DFT results

NaBa2Tl9 in P4/mmm | DFT-PBEsol | crystallographic density D$_x$ 9.88 g/cm^3 | DOS(E$_F$) 0.59 per eV per atom
xenotime-type scandium arsenate | DFT (r2SCAN) (remark: without LO-TO splitting) | maximum zone-center phonon frequency (no LO-TO splitting) 912 1/cm
Mo$_5$Si$_6$ in I4/mmm | DFT (r2SCAN) | volume 13.8 Å³/atom
AgZnIn4 in I422 | DFT (r2SCAN) | crystallographic density D$_x$ 7.88 g/cm^3 | ΔE vs. competing phases 32 meV per atom | DOS(E$_F$) 0.36 per eV per atom